DFT results

| formula | symmetry | lab value | theory | K0 [GPa] |
|---|---|---|---|---|
| Y4Co3Ge8 | Pmm2 | - | r²SCAN | 101 |
| FeSc(AsO₄)₂ | I-4m2 | - | r2SCAN+U | 166 |
| Y4SiPTe2 | P2/m | - | r2SCAN+rVV10 | 73 |
| Ba₄CaMg₃ | Pmmm | - | r²SCAN | 15 |
| Y₄Ru₇Ge₆ | Im-3m | - | r²SCAN | 153 |
| MnPd₆In | P4/mmm | - | r²SCAN | 162 |
| ThOs2Si2 | I4/mmm | - | r²SCAN | 191 |
| Sr2AuAl7 | P4mm | - | r²SCAN | 66 |
| TiRh₅Zn₂ | I4/mmm | - | r²SCAN | 219 |
| CdO | R3m | CdO (Fm-3m): bulk modulus = 140 GPa | r²SCAN | 107 |
| Ca₄BiAs₂ | I-42d | - | r2SCAN+rVV10 | 45 |
| Pd₂Cu₅Ag | I4/mmm | - | r²SCAN | 158 |
| Nb₂NiSi₂ | C2/m | - | r²SCAN | 214 |
| TmCuIn | P-62m | - | r²SCAN | 88 |
| Sr₃Ru₂Sn₇ | Cmmm | - | r²SCAN | 61 |
| BaAuIn₂Ge | I4mm | - | r²SCAN | 56 |
| K2PdF6 | P-3m1 | - | r²SCAN | 33 |
| ZrNiGe₂ | P4/nmm | - | r²SCAN | 132 |
| ScFe6P4 | P-6m2 | - | r²SCAN | 132 |
| SrAgScSe₃ | C2/m | - | r²SCAN | 58 |
| C8H6Cl2CuN2 | C2/m | - | r2SCAN+rVV10 | 23 |
| YGa₂ | P6/mmm | - | r²SCAN | 82 |
| Sc₅Au₄Al | P4/mmm | - | r²SCAN | 107 |
| Sc₂WO₆ | P321 | - | r²SCAN | 172 |